Simulation summary

RPBE predicts that $\mathrm{Ni_{i}}$ in orthorhombic nickel monosilicide (Pnma, orthorhombic) (remark: not checked against measurements) has an effective formation energy at 300 °C and exact stoichiometry of 1.22 eV.
DFT-PBEsol gives the Al atom adsorbed on Al-terminated D022-Al$_3$V(101) (ideal cut, lowest-energy termination) (remark: not checked against measurements; this ideal face wouldn't be stable in equilibrium) an effective formation energy with chemical potentials set by the stoichiometric bulk crystal at 300 °C of -0.42 eV.
DFT-r2SCAN gives the Si adatom on the Si/Zr-terminated (001) surface of C49 ZrSi$_2$ (ideal cut) (remark: not checked against measurements; uses lower magnetic states in which it wasn't relaxed; this ideal face wouldn't be stable in equilibrium) an effective formation energy with chemical potentials set by the stoichiometric bulk crystal at 300 °C of -0.79 eV.
RPBE predicts that $\mathrm{Vac_{Hf}}$ in orthorhombic hafnium disilicide (Cmcm, orthorhombic) (remark: the same calculation in r2SCAN missed its lab check on diffusion in compounds) has an effective formation energy at 300 °C and exact stoichiometry of 0.57 eV.
DFT-PBEsol gives the Al vacancy on the Al-terminated (100) surface of CsCl-type RhAl (ideal cut, lowest-energy termination) (remark: not checked against measurements; this ideal face wouldn't be stable in equilibrium) an effective formation energy with chemical potentials set by the stoichiometric bulk crystal at 300 °C of -1.07 eV.
DFT-PBEsol predicts that the copper vacancy at the aluminum/copper-terminated (100) face of CuAl in the C2/m structure (ideal cut, lowest-energy termination, cell with β = 125°) (remark: not checked against measurements; this ideal face wouldn't be stable in equilibrium) has an effective formation energy with chemical potentials set by the stoichiometric bulk crystal at 300 °C of -0.12 eV.
DFT-r2SCAN predicts that $\mathrm{Al_{i}}$ in cubic scandium trialuminide (Pm-3m, cubic) (remark: not checked against measurements) has an effective formation energy at 300 °C and exact stoichiometry of 3.09 eV.
RPBE gives an isolated Rh adatom on B20-type RhSi(110) with Si termination (ideal cut, lowest-energy termination) (remark: not checked against measurements; uses lower magnetic states in which it wasn't relaxed) an effective formation energy with chemical potentials set by the stoichiometric bulk crystal at 300 °C of 0.97 eV.
DFT-PBEsol predicts that Au_Al-V_Al pair in monoclinic Al1 Au1 (P2$_1$/m, monoclinic) (cell with β = 92°) (remark: the same calculation in r2SCAN missed its lab check on diffusion in compounds) has an effective formation energy at 300 °C and exact stoichiometry of 1.80 eV.
DFT-PBEsol gives $\mathrm{Ir_{i}}$ in cubic Al1 Ir1 (Pm-3m, cubic) (remark: not checked against measurements; pairs of vacancies form at almost no cost in this crystal) an effective formation energy at 300 °C and exact stoichiometry of 7.83 eV.
DFT-r2SCAN gives the Si adatom on the Ru/Si-terminated (211) surface of CsCl-type RuSi (ideal cut) (remark: not checked against measurements; this ideal face wouldn't be stable in equilibrium) an effective formation energy with chemical potentials set by the stoichiometric bulk crystal at 300 °C of -0.91 eV.
DFT-r2SCAN predicts that $\mathrm{Al_{i}}$ in tetragonal titanium trialuminide (I4/mmm, tetragonal) (D022 structure) (remark: not checked against measurements) has an effective formation energy at 300 °C and exact stoichiometry of 2.26 eV.
RPBE predicts that the scandium vacancy on the scandium-terminated (100) face of C15-type Al$_2$Sc (ideal cut, lowest-energy termination) (remark: not checked against measurements; may include the magnetism of the slab's underside; uses lower magnetic states in which it wasn't relaxed; this ideal face wouldn't be stable in equilibrium) has an effective formation energy with chemical potentials set by the stoichiometric bulk crystal at 300 °C of -0.23 eV.
RPBE gives the Cu adatom on Al/Cu-terminated θ-CuAl2(101) (top atoms shifted to the lowest form found in the cut's own cell) (remark: not checked against measurements; its lowest form is Cu on Al's site plus Al adatom; this form of the face wouldn't be stable in equilibrium) an effective formation energy with chemical potentials set by the stoichiometric bulk crystal at 300 °C of 0.16 eV.
RPBE gives a single Pt vacancy at the Pt-terminated I4/mmm-Pt$_2$Si(101) surface (ideal cut, lowest-energy termination) (remark: not checked against measurements; this ideal face wouldn't be stable in equilibrium) an effective formation energy with chemical potentials set by the stoichiometric bulk crystal at 300 °C of -0.09 eV.
DFT-PBEsol gives $\mathrm{Vac_{Os}}$ in cubic osmium monosilicide (Pm-3m, cubic) (remark: the same calculation in r2SCAN missed its lab check on diffusion in compounds) an effective formation energy at 300 °C and exact stoichiometry of 1.19 eV.
RPBE predicts that the Al atom adsorbed on Al-terminated D022-Al$_3$Nb(110) (ideal cut, lowest-energy termination) (remark: not checked against measurements) has an effective formation energy with chemical potentials set by the stoichiometric bulk crystal at 300 °C of 0.57 eV.
DFT-PBEsol gives Al_Y-V_Y pair in cubic Al2 Y1 (Fd-3m, cubic) (remark: the same calculation in r2SCAN missed its lab check on diffusion in compounds) an effective formation energy at 300 °C and exact stoichiometry of 3.71 eV.
DFT-PBEsol predicts that Ni vacancy in Ni2Al3 (P-3m1) (remark: the same calculation in r2SCAN missed its lab check on diffusion in compounds) has an effective formation energy at 300 °C and exact stoichiometry of 0.71 eV.
RPBE gives the Ni adatom on the Al/Ni-terminated (110) surface of CsCl-type NiAl (ideal cut) (remark: not checked against measurements) an effective formation energy with chemical potentials set by the stoichiometric bulk crystal at 300 °C of 1.24 eV.
RPBE gives V_AlV_Ca in tetragonal Al4 Ca1 (I4/mmm, tetragonal) (remark: the same calculation in r2SCAN missed its lab check on diffusion in compounds) an effective formation energy at 300 °C and exact stoichiometry of 1.00 eV.
DFT-r2SCAN predicts that Pt_Al-V_Al pair in trigonal Al3 Pt2 (P-3m1, trigonal) (remark: this method missed its lab check on diffusion in compounds; its lowest form is 2 × Al vacancy plus Pt interstitial) has an effective formation energy at 300 °C and exact stoichiometry of 4.09 eV.
DFT-r2SCAN predicts that an adsorbed Si atom on C49 TiSi$_2$(021) with Si termination (ideal cut) (remark: not checked against measurements; another, rearranged cut of this plane is lower; this ideal face wouldn't be stable in equilibrium) has an effective formation energy with chemical potentials set by the stoichiometric bulk crystal at 300 °C of -0.21 eV.
RPBE gives the Y vacancy on the Si-terminated (110) surface of CrB-type YSi (ideal cut, lowest-energy termination) (remark: not checked against measurements; its lowest form is 2 × Si vacancy plus Y vacancy plus 2 × Si adatom; a lower form of the defect may exist; uses lower magnetic states in which it wasn't relaxed; this ideal face wouldn't be stable in equilibrium) an effective formation energy with chemical potentials set by the stoichiometric bulk crystal at 300 °C of 1.66 eV.